Calculated properties

compound; system; functional; remark; QTAIM charge of Ag [e]; total spin magnetic moment [μB]
extra Ag atom in porous organosilicate glass (SiCOH) with two methyl groups to three Si; charge +2, mean over cells' lowest sites; DFT (r2SCAN); the glass is a bond-switching model; 0.78; 1